Computed values

Calculations on Cs2HgBr [Cmcm, no. 63] with DFT-PBEsol (remark: without LO-TO splitting) yield a highest zone-center phonon of 79 cm⁻¹. Calculations on Ag3Cu [R-3m, no. 166] with PET-OMat-S (machine-learned potential) (remark: without LO-TO splitting) yield a highest zone-center phonon of 190 cm⁻¹. With DFT-PBEsol, we obtain for SrMgCu2Ga2 [P-3m1] (remark: without LO-TO splitting) a highest zone-center phonon of 266 cm⁻¹. Calculations on BiRhBr6 [C2] with rVV10 (remark: without LO-TO splitting) yield a highest zone-center phonon of 228 cm⁻¹. Calculations on BaMgS2 [Pmmn, no. 59] with DFT-PBEsol (remark: without LO-TO splitting) yield a highest zone-center phonon of 358 cm⁻¹. Calculations on SrSiV2O8 [P-3, no. 147] with PET-OMat-S (machine-learned potential) (remark: without LO-TO splitting) yield a highest zone-center phonon of 981 cm⁻¹. Calculations on LaNi2SnP [P4/nmm, no. 129] with DFT-PBEsol (remark: without LO-TO splitting) yield a highest zone-center phonon of 320 cm⁻¹. Calculations on HfGeO4 [P-421m, no. 113] with DFT-PBEsol (remark: without LO-TO splitting) yield a highest zone-center phonon of 803 cm⁻¹. With MACE-MPA-0 (machine-learned potential), we obtain for RhCo [C2/m, no. 12] (remark: without LO-TO splitting) a highest zone-center phonon of 215 cm⁻¹. With PET-MAD-S 1.6 (machine-learned potential), we obtain for BaGaSbF [P4/nmm] (remark: without LO-TO splitting) a highest zone-center phonon of 212 cm⁻¹. Calculations on CoCu [R-3m, no. 166] with EAM (force field) (remark: without LO-TO splitting) yield a highest zone-center phonon of 301 cm⁻¹. Calculations on Ir2CoAl [P3m1, no. 156] with DFT-PBEsol (remark: without LO-TO splitting) yield a highest zone-center phonon of 370 cm⁻¹. With PET-OMAD-S (machine-learned potential), we obtain for RbGaSbH [P3m1] (remark: without LO-TO splitting) a highest zone-center phonon of 1548 cm⁻¹. Calculations on Y2SnN [R-3m, no. 166] with DFT-PBEsol (remark: without LO-TO splitting) yield a highest zone-center phonon of 407 cm⁻¹. With PET-MAD-S 1.6 (machine-learned potential), we obtain for MgAu2AgAl2 [P-3m1, no. 164] (remark: without LO-TO splitting) a highest zone-center phonon of 264 cm⁻¹. With MACE-MPA-0 (machine-learned potential), we obtain for MnCo3 [I4/mmm, no. 139] (remark: without LO-TO splitting) a highest zone-center phonon of 212 cm⁻¹.